Computed values

| compound | space group | functional | remark | energy of formation [eV per atom] |
|---|---|---|---|---|
| La3TeS2 | P-3m1, No. 164 | r²SCAN+SOC | - | -2.23 |
| BaCaTe2 | R3m, No. 160 | MACE-MPA-0 (machine-learned potential) | - | -1.68 |
| Hf4Ga2CN | P-3m1 | LAK | doubtful: it includes the strain energy of another functional's geometry | -0.98 |
| MgAg2SnTe4 | I-42m | TPSS | doubtful: it includes the strain energy of another functional's geometry | -0.28 |
| Ti3Ga5 | Pmmm, No. 47 | HSE | - | -0.49 |
| SrCoSi6 | P4/mmm, No. 123 | GGA-PBEsol | - | -0.27 |
| BaRh6Si4 | P-6m2, No. 187 | r²SCAN | - | -0.83 |
| Ti2NbCo6Ga3 | Immm, No. 71 | r²SCAN | - | -0.46 |
| ZrSn2S6 | R-3, No. 148 | r²SCAN | doubtful: it includes the strain energy of another functional's geometry | -0.87 |
| VCr3Se3S3 | P1 | r²SCAN+rVV10 | not the ground state | -1.04 |
| PtAu2Cu4 | I4/mmm, No. 139 | MACE-MPA-0 (machine-learned potential) | - | -0.01 |
| Ti2VAg | P4_2/mmc, No. 131 | GGA-PBEsol | - | 0.06 |
| Ti3Mo3PtAl | R3, No. 146 | HSE | - | -0.41 |
| Ag2ZnSiSTe3 | Cm, No. 8 | HSE | - | -0.32 |
| BaAu2Sn2 | P2_1/m, No. 11 | r²SCAN | - | -0.64 |
| Mg2TiSnO6 | R3, No. 146 | GGA-PBEsol | - | -2.57 |
| Bi2SbAsSe2Te4 | Pm, No. 6 | DFT-LDA | - | -0.18 |
| Cd2Sn2S3Te | Amm2 | vdW-DF3-opt2 | - | -0.37 |
| Ba3Mg4O7 | Immm, No. 71 | r²SCAN | - | -2.39 |
| VWAl | I4mm, No. 107 | RPA@r²SCAN | - | -0.11 |
| CsCl-type VRu | - | rSCAN | - | -0.28 |
| L12 CrNi3 | Pm-3m, No. 221 | SCAN | doubtful: it includes the strain energy of another functional's geometry | -0.03 |
| CsInH4 | F-43m, No. 216 | GGA-PBEsol | - | -0.07 |
| In2C3N6 | C2/m, No. 12 | GGA-PBEsol | - | 0.15 |